First-principles data

According to r²SCAN molecular dynamics, the recoil ejection of AlF from the surface of fluorinated α-Al2O3(0001), with 15.3 bridging F per nm², then modified (O replaced by 2 F: 2.2 per nm²) (single trajectory, 13.36 eV kick to the whole AlF group along the outward normal (4 Al-F surface bonds, Al 1.34 Å below the topmost atom), 1.37 nm² cell at 0 K, fragment taken as the kicked atoms with the ligands they carried, less any lost on the way) has an upward displacement of the departing fragment at t = 77.43 fs of 3.55 Å, an upward displacement of the departing fragment at t = 97.37 fs of 4.05 Å and an upward displacement of the departing fragment at t = 118.1 fs of 4.54 Å.